Within BEEF-vdW, CoNi3Sn2 (space group P-3m1) (-1.2% biaxial strain in the (0001) plane) is found to have a theoretical band gap E_g of 0.00 eV. Sc5Ag4In (space group #123) (+2.25% (001) biaxial strain, out-of-plane dimension fixed) was studied in PBEsol, where its theoretical band gap E_g equals 0.00 eV. ordered BeSnP1.5Sb0.5 (space group #5) (fixed Be2Sn2P3As cell) was studied in HSE06, where its theoretical band gap E_g equals 0.84 eV. AgCr4MnSe8 (space group #216) (-2.4% (001) biaxial strain, out-of-plane dimension fixed) was studied in HSE06, where its theoretical band gap E_g equals 0.00 eV. NbMoSe4 (space group #164) (ε_[11-20] = +1.5%, uniaxial) was studied in HSE06+D3(BJ), where its theoretical band gap E_g equals 0.00 eV. ordered In0.4Al0.6P0.2As0.8 (space group #44) ((001)-plane biaxial strain: +1%) was studied in HSE06, where its theoretical band gap E_g equals 1.90 eV. Within optB88-vdW, C10H5ClO3 (space group #2) (P = 2 GPa) is found to have a theoretical band gap E_g of 2.19 eV. Sn4Se3SC4N4F4 (space group #6) ((001)-plane biaxial strain: +0.75%) was studied in GW (G₀W₀@PBEsol), where its theoretical band gap E_g equals 3.81 eV.